First-principles data

| compound | space group | system | method | remark | result |
|---|---|---|---|---|---|
| Po₃Se₄S₂ | P1 | - | rVV10 | - | enthalpy of formation -0.07 eV per atom |
| TaPt₈ | I4/mmm | - | DFT-r2SCAN | - | V/N 15.4 Å³/atom |
| In3Al4P3As4 | R3m | - | PET-OMAD-S (machine-learned potential) | - | elastic tensor component C44 27.52 GPa; νH 0.294; empirical Vickers hardness estimate 4.787 GPa; longitudinal sound speed in the polycrystalline material 5.088 km s⁻¹; speed of sound (shear waves, polycrystal) 2.750 km s⁻¹; Debye temperature derived from elastic moduli 317.2 K |
| ScPt₅Al₂ | I4/mmm | - | DFT-HSE06 | without LO-TO splitting | top zone-centre optical mode 363 1/cm |
| Hf₃Se₄Te₂ | C2/m | (100) in-plane biaxial strain of -1.5% | r2SCAN+D3(BJ) | - | mean density of states in a window of roughly ±0.2 eV centred on EF 0.064 states/eV per atom; E_strained − E_unstrained 3.110 meV atom⁻¹; mean in-plane stress (negative in compression) -1.181 GPa |
| TiIrGe | P-6m2 | -0.75% uniaxial strain along [0001] | DFT-HSE06 | - | mean density of states in a window of roughly ±0.2 eV centred on EF 0.470 states/eV per atom; mean Fermi velocity ⟨vF⟩ 5.955 10⁵ m/s; E_strained − E_unstrained 0.637 meV atom⁻¹; σ (uniaxial, tension positive) -2.477 GPa |
| K₂CrH₅ | P4/mmm | - | HISS | not the ground state | V/N 16.0 Å³/atom |
| SrLaPd₂ | P4/mmm | - | DFT-PBEsol | - | basal-plane ρλ 17.17 10⁻¹⁶ Ω m²; ρλ along the c-axis 16.97 10⁻¹⁶ Ω m²; νH 0.331; longitudinal sound speed in the polycrystalline material 3.346 km s⁻¹; speed of sound (shear waves, polycrystal) 1.681 km s⁻¹; Debye temperature derived from elastic moduli 193.5 K |
| CsBeSb | P6̄m2 | - | AM05 | - | elastic tensor component C13 5.52 GPa; elastic tensor component C33 53.16 GPa; elastic tensor component C44 12.99 GPa; νH 0.211; longitudinal sound speed in the polycrystalline material 3.528 km s⁻¹; speed of sound (shear waves, polycrystal) 2.134 km s⁻¹ |
| Ca2IrPtZn | Cm | - | DFT-r2SCAN | - | V/N 20.5 Å³/atom |
| Mg₅ZnO₆ | P4/mmm | - | MACE-MPA-0 (machine-learned potential) | - | enthalpy of formation -2.60 eV per atom |
| cinnabar-type HgTe | - | (112̄0) in-plane biaxial strain of +2% | DFT-r2SCAN | - | lowest Γ-point phonon frequency excluding acoustic modes (imaginary reported as negative) 20.08 1/cm |
| CoCuAl₂ | Cmme | - | DFT-HSE06 | - | mean density of states in a window of roughly ±0.2 eV centred on EF 0.072 states/eV per atom |
| ordered Ba₀.₅Sr₀.₅Ta₂O₆ | P2/m | - | HISS | - | Debye temperature derived from elastic moduli 421.6 K |
| ordered AgCdInTe₀.₅Se₂.₅ | P1 | - | mBEEF | - | electron effective mass m* 0.07 m_e |
| cristobalite-like GeSe₂ | I4̄2d | - | optB88-vdW | - | V/N 27.5 Å³/atom |